formula, symmetry, functional, remark, ΔEf [eV per atom]
K2AgAs, Cmcm, DFT (PBEsol), -, -0.4
Ba2LuAsO6, Fm-3m, DFT (PBEsol), -, -2.7
TiCuB, Cmcm, r²SCAN+D3(BJ), -, -0.7
RbBaCO3F, P-6m2, SevenNet-0+D3(BJ) (machine-learned potential), -, -2.5
Hg3BeSeTe3, Pmm2, DFT (r2SCAN), -, -0.3
Zr2TaSi2, P4/mbm, vdW-DF-cx, -, -0.9
BaCaBiAsO6, R3, MACE-MPA-0+D3(BJ) (machine-learned potential), -, -2.2
RbAg2RhF6, R-3, PET-MAD-S 1.6+D3(BJ) (machine-learned potential), -, -1.8
BiInTe3, P21/m, r²SCAN+SOC, doubtful: it includes the strain energy of another functional's geometry, -0.3
MgGa2SnN4, Pmm2, DFT-LDA, -, -0.6
Au2CuSn, Pm, MACE-MPA-0 (machine-learned potential), -, 0.0
TaTi2N3, P31m, PET-OMAD-S (machine-learned potential), -, -1.3
CdHg3Sb4As4, R3m, PET-OMat-S (machine-learned potential), doubtful: it relaxed to a cell whose proportions differ from the given one's by over 8%, 0.1
BaSrZnCd3Al2Si2, P1, DFT (PBEsol), -, -0.3
YAgAl, P-6m2, rSCAN, doubtful: it includes the strain energy of another functional's geometry, -0.5
Cd6SeTe5, R3, DFT-LDA, -, -0.4
CaAsPN4, Cc, DFT (PBEsol), -, -0.5
ordered BaS0.5Te0.5, R3m, PET-OMAD-S (machine-learned potential), -, -1.6
Y3AuNiCuAl3, P-6, PET-OMat-S (machine-learned potential), -, -0.6
TaNi2, I4/mmm, RPA@r²SCAN, doubtful: it includes the strain energy of another functional's geometry, -0.3
ZnSnO3 (zinc tin trioxide), Amm2, hybrid DFT (HSE06), -, -1.4
Hf3Pd2Zn, P4mm, r²SCAN+D3(BJ), -, -0.5
Hf2V3Co, R-3m, SevenNet-0 (machine-learned potential), -, -0.2
HfCuPd3Zn, R3m, DFT (PBEsol), -, -0.4